{"compound": "TeP2O6F2", "space_group": "P-3", "method": "SevenNet-l3i5+D3(BJ) (machine-learned potential)", "GH [GPa]": 16.60, "E_Hill [GPa]": 40.02, "elastic stiffness constant C11 [GPa]": 54.27, "elastic stiffness constant C12 [GPa]": 6.10, "elastic stiffness constant C13 [GPa]": 13.44, "elastic stiffness constant C33 [GPa]": 32.45}
{"compound": "Pd7Fe", "space_group": "Fm-3m", "method": "MEAM (force field)", "GH [GPa]": 48.36, "E_Hill [GPa]": 133.6, "elastic stiffness constant C11 [GPa]": 226.0, "elastic stiffness constant C12 [GPa]": 168.0, "elastic stiffness constant C44 [GPa]": 68.14, "Poisson's ratio (Voigt–Reuss–Hill average)": 0.381}
{"compound": "AlAuAg2", "space_group": "P4/mmm", "method": "PET-OMAD-S (machine-learned potential)", "GH [GPa]": 30.48, "E_Hill [GPa]": 84.29, "elastic stiffness constant C11 [GPa]": 175.3, "elastic stiffness constant C12 [GPa]": 85.47, "elastic stiffness constant C13 [GPa]": 104.7, "elastic stiffness constant C33 [GPa]": 139.7}
{"compound": "AuNiSr2", "space_group": "P63/mmc", "method": "MACE-MPA-0 (machine-learned potential)", "GH [GPa]": 11.46, "E_Hill [GPa]": 29.92, "elastic stiffness constant C11 [GPa]": 56.50, "elastic stiffness constant C12 [GPa]": 28.04, "elastic stiffness constant C13 [GPa]": 9.42, "elastic stiffness constant C33 [GPa]": 36.26}
{"compound": "GaBr2I", "space_group": "C2/m", "system": "lattice parameters set to ScBr2I values", "method": "MACE-MPA-0+D3(BJ) (machine-learned potential)", "GH [GPa]": 4.57, "E_Hill [GPa]": 11.41, "Poisson's ratio (Voigt–Reuss–Hill average)": 0.249}
{"compound": "Al4Pd5Y", "space_group": "P4/mmm", "system": "lattice parameters set to ScPd5Al4 values", "method": "PBEsol", "GH [GPa]": 54.55, "E_Hill [GPa]": 148.3, "elastic stiffness constant C11 [GPa]": 202.0, "elastic stiffness constant C12 [GPa]": 157.7, "elastic stiffness constant C13 [GPa]": 155.4, "elastic stiffness constant C33 [GPa]": 249.1}
{"compound": "FeRhCo2", "space_group": "P4/mmm", "method": "PET-OMat-S (machine-learned potential)", "GH [GPa]": 73.86, "E_Hill [GPa]": 184.0, "elastic stiffness constant C11 [GPa]": 171.2, "elastic stiffness constant C12 [GPa]": 105.3, "elastic stiffness constant C13 [GPa]": 91.29, "elastic stiffness constant C33 [GPa]": 167.8}
{"compound": "TaSr2O4", "space_group": "I4/mmm", "method": "MACE-MPA-0 (machine-learned potential)", "GH [GPa]": 53.81, "E_Hill [GPa]": 141.5, "elastic stiffness constant C11 [GPa]": 242.1, "elastic stiffness constant C12 [GPa]": 65.54, "elastic stiffness constant C13 [GPa]": 80.94, "elastic stiffness constant C33 [GPa]": 208.9}
{"compound": "CoIr2Nb", "space_group": "Ama2", "method": "PET-OMat-S (machine-learned potential)", "GH [GPa]": 139.5, "E_Hill [GPa]": 358.1, "total energy with respect to the Cmcm structure [meV/atom]": 12.91, "Poisson's ratio (Voigt–Reuss–Hill average)": 0.284, "polycrystalline longitudinal sound velocity [km/s]": 5.449, "vt (polycrystal) [km/s]": 2.994}
{"compound": "W4C3", "space_group": "R-3m", "system": "lattice parameters set to V4C3 values", "method": "MACE-MPA-0 (machine-learned potential)", "GH [GPa]": 266.3, "E_Hill [GPa]": 712.4, "elastic stiffness constant C11 [GPa]": 1061, "elastic stiffness constant C12 [GPa]": 484.7, "elastic stiffness constant C13 [GPa]": 610.2, "elastic stiffness constant C33 [GPa]": 1048}
{"compound": "Al4AgNiCo2", "space_group": "Pmm2", "system": "lattice parameters set to Co2NiCuAl4 values", "method": "MACE-MPA-0 (machine-learned potential)", "GH [GPa]": 77.99, "E_Hill [GPa]": 208.9, "Poisson's ratio (Voigt–Reuss–Hill average)": 0.339, "polycrystalline longitudinal sound velocity [km/s]": 6.881, "vt (polycrystal) [km/s]": 3.393, "elastic Debye temperature θD [K]": 495.1}
{"compound": "PdZrGe", "space_group": "P63mc", "method": "PET-OMAD-S (machine-learned potential)", "GH [GPa]": 57.90, "E_Hill [GPa]": 152.5, "total energy with respect to the Pnma structure [meV/atom]": 93.23, "Poisson's ratio (Voigt–Reuss–Hill average)": 0.317, "polycrystalline longitudinal sound velocity [km/s]": 5.000, "vt (polycrystal) [km/s]": 2.587}
{"compound": "TiZrTa2Si4", "space_group": "Pm", "method": "PET-OMAD-S (machine-learned potential)", "GH [GPa]": 100.2, "E_Hill [GPa]": 250.0, "Poisson's ratio (Voigt–Reuss–Hill average)": 0.248, "polycrystalline longitudinal sound velocity [km/s]": 6.008, "vt (polycrystal) [km/s]": 3.478, "elastic Debye temperature θD [K]": 462.2}
{"compound": "In3Al2BSb6", "space_group": "P3m1", "method": "MACE-MPA-0 (machine-learned potential)", "GH [GPa]": 19.45, "E_Hill [GPa]": 51.41, "elastic stiffness constant C11 [GPa]": 75.04, "elastic stiffness constant C12 [GPa]": 33.03, "elastic stiffness constant C13 [GPa]": 30.81, "elastic stiffness constant C33 [GPa]": 93.45}
{"compound": "TiAg4GeSe2Te4", "space_group": "Cm", "method": "PET-MAD-S 1.6 (machine-learned potential)", "GH [GPa]": 9.63, "E_Hill [GPa]": 26.98, "Poisson's ratio (Voigt–Reuss–Hill average)": 0.400, "polycrystalline longitudinal sound velocity [km/s]": 3.174, "vt (polycrystal) [km/s]": 1.295, "elastic Debye temperature θD [K]": 141.4}
{"compound": "AuPtK5O2", "space_group": "P4/mmm", "method": "PBEsol", "GH [GPa]": 12.70, "E_Hill [GPa]": 32.45, "elastic stiffness constant C11 [GPa]": 49.24, "elastic stiffness constant C12 [GPa]": 6.07, "elastic stiffness constant C13 [GPa]": 9.40, "elastic stiffness constant C33 [GPa]": 76.11}
{"compound": "Hf6Zn4CdSi", "space_group": "Cmmm", "method": "PET-MAD-S 1.6 (machine-learned potential)", "GH [GPa]": 51.20, "E_Hill [GPa]": 133.3, "Poisson's ratio (Voigt–Reuss–Hill average)": 0.301, "polycrystalline longitudinal sound velocity [km/s]": 3.991, "vt (polycrystal) [km/s]": 2.128, "elastic Debye temperature θD [K]": 269.9}
{"compound": "BiTaNa2O6", "space_group": "R3", "method": "MACE-MPA-0 (machine-learned potential)", "GH [GPa]": 53.87, "E_Hill [GPa]": 139.6, "elastic stiffness constant C11 [GPa]": 209.9, "elastic stiffness constant C12 [GPa]": 60.30, "elastic stiffness constant C13 [GPa]": 75.16, "elastic stiffness constant C33 [GPa]": 182.7}
{"compound": "CrNaCs2F6", "space_group": "Fm-3m", "method": "HSE06", "GH [GPa]": 17.43, "E_Hill [GPa]": 45.29, "elastic stiffness constant C11 [GPa]": 50.90, "elastic stiffness constant C12 [GPa]": 30.85, "elastic stiffness constant C44 [GPa]": 25.25, "maximum local spin moment [μB]": 2.596}
{"compound": "CsHP2MoO9", "space_group": "P21/c", "method": "PBEsol", "GH [GPa]": 10.45, "E_Hill [GPa]": 26.40, "Poisson's ratio (Voigt–Reuss–Hill average)": 0.263, "polycrystalline longitudinal sound velocity [km/s]": 3.145, "vt (polycrystal) [km/s]": 1.783}
{"compound": "AgHfSi2", "space_group": "P4/nmm", "method": "PET-OMat-S (machine-learned potential)", "GH [GPa]": 61.23, "E_Hill [GPa]": 157.2, "elastic stiffness constant C11 [GPa]": 193.6, "elastic stiffness constant C12 [GPa]": 129.3, "elastic stiffness constant C13 [GPa]": 78.79, "elastic stiffness constant C33 [GPa]": 153.1}
{"compound": "Al4AuSc2Ge2", "space_group": "I4/mmm", "method": "PET-OMat-S (machine-learned potential)", "GH [GPa]": 18.86, "E_Hill [GPa]": 52.53, "elastic stiffness constant C11 [GPa]": 113.4, "elastic stiffness constant C12 [GPa]": 45.37, "elastic stiffness constant C13 [GPa]": 80.84, "elastic stiffness constant C33 [GPa]": 109.2}
{"compound": "BiBa", "space_group": "P63/mmc", "method": "MACE-MPA-0 (machine-learned potential)", "GH [GPa]": 13.54, "E_Hill [GPa]": 34.44, "elastic stiffness constant C11 [GPa]": 45.68, "elastic stiffness constant C12 [GPa]": 24.95, "elastic stiffness constant C13 [GPa]": 10.65, "elastic stiffness constant C33 [GPa]": 44.53}
{"compound": "AuPdSb2", "space_group": "P-3m1", "method": "MACE-MPA-0 (machine-learned potential)", "GH [GPa]": 20.28, "E_Hill [GPa]": 56.37, "elastic stiffness constant C11 [GPa]": 109.8, "elastic stiffness constant C12 [GPa]": 78.81, "elastic stiffness constant C13 [GPa]": 63.39, "elastic stiffness constant C33 [GPa]": 137.6}